DFT results

When LiMgZnNb$_3$N$_6$ in C2 is calculated with r²SCAN, the formation energy is -1.0 eV per atom.
When FeRh3Be16Al4 in P-43m is calculated with r²SCAN, the formation energy is -0.5 eV per atom.